Calculations on Bi-doped SiGe (F-43m, 6.25% of Si sites substituted, 1.5×10²¹ cm⁻³) (neutral dopants arranged periodically in an ordered alloy, fixed undoped r2SCAN cell, without spin-orbit interaction) with DFT (r2SCAN) (remark: the same calculation in HSE06 missed its lab check) yield a rigid-band electron optical effective mass of the undoped host at equal carrier density of 0.393 mₑ and an unscreened plasma energy of the undoped host in the rigid-band approximation at the same electron concentration of 2.27 eV. Calculations on a C(i) center in m-HfO2 (charge +3, spin 1/2, about C1 symmetry, nucleus: Hf with 7 O at 2.01 to 2.33 Å, 4.52 Å from the atom with the most spin) with hybrid DFT (HSE06) (remark: this charge is never the stable one; the isotropic part lacks core polarization) yield a ¹⁷⁷Hf A-tensor eigenvalue of smallest magnitude of 11.2 MHz, an intermediate-magnitude principal value of the ¹⁷⁷Hf hyperfine tensor of 11.3 MHz and a ¹⁷⁷Hf HFC principal value Aii (greatest in magnitude) of 14.1 MHz. Calculations on one Kr atom in densified a-SiO2 (bottleneck geometry for a single cell: centre to nearest atom of the empty glass 1.91 Å, ring composition 7 Si and 7 O, shortest guest–glass separation Kr···O 2.63 Å) with r²SCAN+rVV10 (remark: the glass is a bond-switching model) yield a length of the diffusive jump over the energy barrier of 4.5 Å, a max. net displacement of a matrix atom in the diffusion jump of 0.9 Å, an energy barrier for that single jump from its higher-energy side at coarser settings of 1.58 eV and a single-jump Ea from the more stable side (coarser settings) of 1.60 eV. Calculations on a Cl atom (bonded to Si, and to Zn of the surface) of intact adsorbed Si2Cl6 on amorphous InGaZnO4 surface with OH at an areal density of 6.9 nm⁻² (coverage 0.86 × 10¹⁴ cm⁻²) with HSE06 ΔSCF on r²SCAN+rVV10 geometries (remark: not checked against measurements; one small patch, and a learned potential made the glass; the surface is metastable, as it has a lower form; at best metastable, as a reacted form is lower; a bond of the surface opens) yield an EB(Cl 2p3/2) − EB(Cl 2p3/2, Cl bonded to Si in Si2Cl6 gas) of -2.73 eV. Calculations on the Ge-H cleavage reaction between the OH⁻ anion and SiGe in aqueous media (cluster model: Ge(SiH3)F2-H) (with 3 extra explicit water molecules and 1 M etchant, via an associative route) with ωB97M-V/SMD//B3LYP-D4 (remark: this method missed its lab check; no saddle was found, so a constrained structure stands in for it) yield a ΔG_TS1 referenced to the separate reactants (Ge–O bond making and H transfer, T = 25 °C) of 32.3 kJ/mol and a Gibbs free energy of TS2 (Ge–H bond cleavage) relative to the separated reactants at 25 °C of 79.1 kJ/mol. Calculations on a Si atom (bonded to 3 Cl and Si; one of 2 alike) of intact adsorbed Si2Cl6 on bare Ru(0001) slab (coverage 0.99 × 10¹⁴ cm⁻²) with PBEsol ΔSCF on r²SCAN+rVV10 geometries (remark: its lab check passed, but had no case like this; at best metastable, as a reacted form is lower) yield a Si 2p3/2 binding energy (referenced to the Fermi level, calibrated to one measured line) of 102.63 eV. With hybrid DFT (HSE06), we obtain for a Cr(Ga) center in GaN (lowest-energy configuration for each charge state) (remark: not checked against measurements) a change in defect formation energy at -1.5% volumetric strain under hydrostatic deformation, charge state 0 of 22 meV, a change in defect formation energy at +1.5% volumetric strain under hydrostatic deformation, charge state 0 of -22 meV, a strain-induced shift in formation energy under -2% in-plane biaxial strain on (001), charge state q = 0 of 110 meV, a strain-induced shift in formation energy under +2% in-plane biaxial strain on (001), charge state q = 0 of -130 meV, a ΔE_form (-1% strain, uniaxial stress ∥ [100], q = 0, most stable orientation) of -8 meV and a ΔE_form (+1% strain, uniaxial stress ∥ [100], q = 0, most stable orientation) of -54 meV. Calculations on the process MoO(NH)Cl(a) → MoO(HCl)N(a) on a β-Mo2N(001) slab terminated by Mo/N with r²SCAN+rVV10//rev-vdW-DF2 (remark: the same calculation in rev-vdW-DF2 missed its lab check) yield an Ea from the adsorbed reactant of 2.65 eV. With HSE06 on r²SCAN geometries, we obtain for an O atom (bonded to 1 In and 3 Zn; 3.10 Å from the defect) at an O vacancy holding one H (charge +1; as H on metal; the missing O was bonded to 2 In and 2 Zn; nearest metals Zn at 2.2 Å, In at 2.2 Å, Zn at 2.6 Å, Zn at 2.6 Å and In at 2.7 Å) in amorphous In-Ga-Zn oxide (In:Ga:Zn = 5:1:6) (remark: such values missed their lab check; a learned potential made the glass) a ¹⁷O C_Q of -2.80 MHz. Calculations on Au on Ga's site in α-Ga2O3 in R-3c with hybrid DFT (HSE06) yield a nearest-neighbor Au-O distance (charge state -1) of 2.08 Å, a displacement of Au from the lattice site in charge state -1 of 0.19 Å, a nearest-neighbor Au-O distance (charge state -2) of 2.11 Å and a displacement of Au from the lattice site in charge state -2 of 0.69 Å. With DFT (r2SCAN), we obtain for w-ZnO:Be with Be at 8.33% of cation sites (fully relaxed, single Zn44Be4O48 SQS, single domain) (remark: the same calculation in r2SCAN+rVV10 missed its lab check) a d33 of 10.2 pm/V, a d31 of -5.1 pm/V, a d15 of -11.3 pm/V and an effective d33,f of a film clamped by its substrate, along c of 5.24 pm/V. Calculations on a F(N) center in zinc-blende BN (N_defect = 1e20 cm^-3, charge state +2, free-carrier scattering omitted) with PBEsol (partly with r²SCAN force constants) + T-matrix and Boltzmann transport (remark: the same calculation in r2SCAN missed its lab check on dopants that give free carriers; the defect's scattering is probably a little low) yield a lattice thermal conductivity at 300 K with a boundary scattering length of 20 nm of 58.7 W/(m K), a lattice thermal conductivity at 300 K with a boundary scattering length of 100 nm of 149 W/(m K) and a lattice thermal conductivity at 300 K with a boundary scattering length of 1000 nm of 281 W/(m K). With optB88-vdW//rev-vdW-DF2, we obtain for OH adsorbed on Cu(111) (remark: the same calculation in rev-vdW-DF2 missed its lab check) a ΔEf [H2O(g)/H2(g) reference] of -0.14 eV. Calculations on GaN (P63mc) with Mg on 2.78% of the Ga sites (1.2×10²¹ cm⁻³) (periodic array of neutral dopants, at the undoped r2SCAN lattice, no spin-orbit coupling) with DFT (r2SCAN) (remark: the same calculation in HSE06 missed its lab check) yield an increase in the optical absorption threshold energy of 0.293 eV, a hole effective mass from the plasma frequency of 1.62 mₑ and a bare plasma energy of 1.02 eV. Calculations on the Sn(Ge)-F(i) complex in zinc-blende GeSi in F-43m (an ordered alloy, charge +1, atom: Si with 1 F at 1.68 Å and 3 Ge at 2.37 Å, 1.7 Å from the defect) with r²SCAN ΔSCF (remark: such values missed their lab check; one k-point can split like atoms by about 0.3 eV; the frozen core may make Si's shifts 10 to 20% too large) yield a Si 2p BE shift vs. pristine crystal of 1.32 eV, an initial-state component of the silicon 2p XPS chemical shift, referenced to the defect-free host of 1.07 eV and a final-state term of the Si 2p CLS (referenced to the defect-free bulk) of 0.25 eV. With optB88-vdW//rev-vdW-DF2, we obtain for Al(N(CH3)2)2Cl* on γ-TiAl(110) with Al termination (remark: the same calculation in rev-vdW-DF2 missed its lab check) an energy of adsorption (negative = exothermic) of -2.88 eV and a ΔEf (vs. Al(s), CH4(g), NH3(g), HCl(g), H2(g)) of -1.01 eV.